DFT results

Within HSE, the (010) surface of Sr3Mg2Au3Sn (space group Amm2) (6.7 Å film) is found to have a density of states within about 0.2 eV of the Fermi level of 0.475 states/eV per atom. A (110) film of MgLaYAl (about 8 Å thick) was studied in GGA-PBEsol, where its density of states within about 0.2 eV of the Fermi level equals 0.928 states/eV per atom.